| Compound | Space group | Case | Method | Remark | Result | measured |
|---|---|---|---|---|---|---|
| TiPdAu2 | No. 59 | - | PBEsol | without LO-TO splitting | highest optical phonon frequency at Γ 221 1/cm | - |
| BeZnSnPbSb4 | No. 82 | - | PET-OMat-S (machine-learned potential) | without LO-TO splitting | highest optical phonon frequency at Γ 464 1/cm | - |
| TiV2Ir | P42/mmc | - | PET-OMat-S (machine-learned potential) | - | average volume per atom 14.3 A^3/atom | - |
| Fe3RuAl8 | No. 71 | - | r²SCAN | - | enthalpy of formation -0.38 eV per atom | - |
| Au2Ni3 | I4/mmm | at 3 GPa | PBEsol+DMFT | - | highest long-lived on-site d-electron moment in the paramagnetic (PM) phase 0.417 μB; largest instantaneous d-electron local moment 1.027 μB; quasiparticle mass renormalisation 2.672 | - |
| Co2Zn2Si | No. 164 | - | HSE06 | - | lowest optical-branch frequency at the BZ center (negative for an imaginary mode) 146.7 1/cm | - |
| HgI2Cl | No. 1 | - | SCAN+rVV10 | - | average volume per atom 36.2 A^3/atom | - |
| Ca4Te3O | No. 221 | - | r²SCAN | doubtful: the cell and its end members may not have kept one structure | E_mix (ref. CaO and CaTe, both Fm-3m) 437.1 meV/atom | - |
| monoclinic HfO2 | P21/c | -1.2% uniaxial strain along [100] | HSE06 | - | calculated energy gap 5.69 eV | unstrained HfO2 (monoclinic, P21/c): band gap = 6.0 eV (approximate) |
| YInSe3 | No. 62 | - | r²SCAN+D3(BJ)-ATM | - | total (electronic + ionic) dielectric constant 27.4 | - |
| SrAuIn | No. 2 | - | PBEsol | - | density of states within about 0.4 eV of the Fermi energy 0.537 states/eV per atom; highest zone-center phonon frequency of the computed cell 144.1 1/cm | - |
| Li3AgSn2O6 | No. 4 | - | r²SCAN | - | mean distance between the tin site and the 4 closest atoms 1.965 Å | - |
| BaTiF6 | Fm-3m | - | PBEsol | - | lowest optical-branch frequency at the BZ center (negative for an imaginary mode) 10.80 1/cm; direction-averaged optical dielectric constant 2.070; zero-frequency electronic refractive index (directional average) 1.439; birefringence Δn (ne − no) 0.000 | - |
| Hg2Al3GaSe4 | No. 8 | - | r²SCAN | doubtful | effective mass of electrons 0.33 m0 | - |
| KTlS2 | No. 187 | - | PBEsol | - | calculated direct gap Eg,dir 1.813 eV | - |
| Mn2FeSi | No. 216 | - | r²SCAN | not the ground state; doubtful: the run may have ended in a false, metastable or unconverged electronic or spin state | enthalpy of formation -0.10 eV per atom | - |
| Sr3Sc2O5S | No. 123 | (001) in-plane biaxial strain of +2.25% | r²SCAN | - | lowest optical-branch frequency at the BZ center (negative for an imaginary mode) -39.97 1/cm; direction-averaged optical dielectric constant 4.207; zero-frequency electronic refractive index (directional average) 2.051; birefringence Δn (ne − no) -0.008 | - |
| In5Ga2P5As2 | No. 160 | (0001) in-plane biaxial strain of +0.75% | HSE06 | without LO-TO splitting | highest optical phonon frequency at Γ 369 1/cm | - |
| InAl4N5 | Imm2 | -2% biaxial strain in the (001) plane | PBEsol | - | average volume per atom 11.1 A^3/atom | - |
| KYRuH6 | F-43m | - | r²SCAN | - | total (electronic + ionic) dielectric constant 17.2 | - |
| MnAgGa | No. 194 | lattice fixed to that of MnCuGa | r²SCAN | - | density of states within about 0.2 eV of the Fermi energy 0.492 states/eV per atom; near-EF spin polarization -56.91 %; maximum site-projected spin moment 3.715 μB | - |
| SICl | No. 1 | lattice fixed to that of SeICl | HSE06+D3 | - | lowest optical-branch frequency at the BZ center (negative for an imaginary mode) 30.30 1/cm | - |
| Sc3SnTe2 | No. 71 | - | N12 | - | average volume per atom 24.0 A^3/atom | - |
| NaLi2BrI2 | No. 139 | under 3 GPa pressure | WC | - | calculated energy gap 4.19 eV | - |
| PtB | No. 63 | lattice fixed to that of NiB | PBEsol | - | density of states within about 0.2 eV of the Fermi energy 0.170 states/eV per atom; mean magnitude of the group velocity on the Fermi surface 8.900 10⁵ m/s | - |
| C2F4 | P21/c | at 3 GPa | r²SCAN+D3(BJ) | - | average volume per atom 10.4 A^3/atom | - |
| Hf2ZrVN4 | No. 156 | - | PBEsol | without LO-TO splitting | highest optical phonon frequency at Γ 658 1/cm | - |
| TaNbAs2 | No. 7 | - | PBEsol | - | enthalpy of formation -0.68 eV per atom | - |
| RePt8 | No. 139 | - | MACE-MPA-0 (machine-learned potential) | - | enthalpy of formation -0.07 eV per atom | - |
| MgCd4S2Se3 | R3m | - | BLYP | - | calculated energy gap 0.70 eV | - |
| CsRb3K2As2 | P3m1 | at 2 GPa | HISS | - | calculated direct gap Eg,dir 1.137 eV | - |
| In2Al2NAs3 | P-4m2 | - | BEEF-vdW | without LO-TO splitting | highest optical phonon frequency at Γ 400 1/cm | - |